- rhombohedral W4Cr(0001) slab (R-3m, rhombohedral), 13.5-Å-thick slab: PBE mean distance to the nearest neighbour 2.617 Å, distance between the film's outermost nuclei 12.24 Å, shortest distance between two atoms 2.479 Å
- fluorite-type PtSn2 (Fm-3m), (111) surface, 11.3 Å film: PBE mean distance to the nearest neighbour 2.785 Å, distance between the film's outermost nuclei 9.413 Å, shortest distance between two atoms 2.732 Å